{"compound": "NH3 adsorbed on the Si-terminated CoSi2(111) surface", "method": "rev-vdW-DF2", "nearest surface Si distance from adsorbate N [Å]": 1.99, "internal N-H bond length of the adsorbate [Å]": 1.03}